Simulation summary

Task: estimate the r²SCAN result for the MnP-type NiSi (101) twin boundary with Co in place of Si (number of solute atoms per unit GB area = 0.99 nm⁻²) (remark: a lower structure may exist).
Answer: smallest distance between an cobalt atom and any silicon atom 2.32 Å, smallest distance between an cobalt atom and any nickel atom 2.34 Å, Bader charge on the cobalt solute 0.08 e, Δδn (normal expansion, relative to clean GB) 0.01 Å and magnetic moment of the Co solute 1.53 μ_B